Computed values

Ru2NiCu (No. 123), neutral missing Cu atom (VCu), 36-atom cell, from the pure elements; r2SCAN+SOC; E_form 1.45 eV
ZrPt3S2Se6 (P3m1), neutral Li interstitial, 36-atom cell, from the pure elements; MS1 (remark: doubtful: it includes the strain energy of another functional's geometry); E_form -1.38 eV
Hg3Zn5S7Se (No. 156), neutral missing Zn atom (VZn) (site 5 of 5), 48-atom cell, from the pure elements; r2SCAN meta-GGA; E_form 4.05 eV
Ba2Pt5Ga4 (No. 69), neutral missing Ba atom (VBa), 33-atom cell, from the pure elements; r2SCAN+SOC (remark: doubtful: it includes the strain energy of another functional's geometry); E_form 2.93 eV
La2Zn2In3 (No. 11), neutral missing In atom (VIn) (6-fold site), 28-atom cell, from the pure elements; r2SCAN meta-GGA; E_form 1.95 eV
Zr4AlC2Sb (P-6m2), neutral Sb vacancy, 32-atom cell, from the pure elements; HSE06 hybrid DFT (remark: doubtful: it includes the strain energy of another functional's geometry); E_form 2.15 eV
Nb5Ru (No. 123), neutral missing Nb atom (VNb) (site 3 of 3), 24-atom cell, Nb-rich; DFT-LDA (remark: doubtful: it includes the strain energy of another functional's geometry); E_form 3.48 eV
Au5Ag (No. 123), neutral missing Ag atom (VAg), 24-atom cell, Ag-rich; HSE06 hybrid DFT (remark: doubtful: it includes the strain energy of another functional's geometry); E_form 0.91 eV
CoNi (No. 164), neutral missing Ni atom (VNi), 36-atom cell, Ni-rich; r2SCAN meta-GGA; E_form 1.75 eV
Ti2ZnAl (No. 123), neutral missing Al atom (VAl), 32-atom cell, from the pure elements; r2SCAN meta-GGA; E_form 3.12 eV
Mg5NiO6 (No. 12), neutral missing O atom (VO) (site 2 of 2), 36-atom cell, from the pure elements; WC (remark: doubtful: it includes the strain energy of another functional's geometry); E_form 6.01 eV
MgRh4Zn2Ge (P4/mmm), neutral Ge vacancy, 32-atom cell, from the pure elements; PET-OMat-S (machine-learned potential); E_form 3.59 eV
Ti2IrO5 (C2/m), neutral Ti vacancy (site 2 of 2), 48-atom cell, from the pure elements; r2SCAN meta-GGA; E_form 2.72 eV
Fr3LuF6 (No. 87), neutral Lu self-interstitial (Lu_i), 30-atom cell, from the pure elements; HSE06 hybrid DFT (remark: doubtful: it includes the strain energy of another functional's geometry); E_form 4.74 eV
CdIn2Se4 (I-42m), neutral Cd vacancy, 28-atom cell, from the pure elements; SCAN+rVV10 (remark: doubtful: it includes the strain energy of another functional's geometry); E_form 2.97 eV
ordered Si0.5Ge0.375Sn0.125 (No. 38), neutral antisite Si on the Sn sublattice (SiSn), 32-atom cell, from the pure elements; optB86b-vdW (remark: doubtful: it includes the strain energy of another functional's geometry); E_form -0.72 eV
AuCu3 (No. 194), neutral antisite Cu on the Au sublattice (CuAu), 24-atom cell, Au-rich; PBEsol+D3(BJ) (remark: doubtful: it includes the strain energy of another functional's geometry); E_form 0.70 eV
CdHgTe2 (P3m1), neutral Te vacancy (site 2 of 6), 36-atom cell, from the pure elements; r2SCAN meta-GGA; E_form 3.15 eV
Sr2PdGe2 (No. 12), neutral missing Ge atom (VGe) (3-fold site), 30-atom cell, from the pure elements; DFT (PBEsol); E_form 1.81 eV
ordered Sn0.25Ge0.75 (No. 5), neutral missing Ge atom (VGe) (site 5 of 5), 36-atom cell, Sn-rich; DFT-LDA (remark: doubtful: it includes the strain energy of another functional's geometry); E_form 1.99 eV
K2MgCl2I2 (I4/mmm), neutral Mg vacancy, 35-atom cell, from the pure elements; DFT (PBEsol); E_form 5.62 eV
Nb2AlSb3 (P-4m2), neutral Al-on-Sb antisite (8-fold site), 24-atom cell, from the pure elements; DFT-LDA (remark: doubtful: it includes the strain energy of another functional's geometry); E_form 0.16 eV
TaIrCoAl (No. 160), neutral antisite Co on the Ir sublattice (CoIr), 32-atom cell, from the pure elements; DFT (PBEsol); E_form 0.65 eV
Ca2Au3InAl4 (No. 115), neutral antisite In on the Ca sublattice (InCa), 30-atom cell, from the pure elements; PET-OMat-S (machine-learned potential); E_form 2.15 eV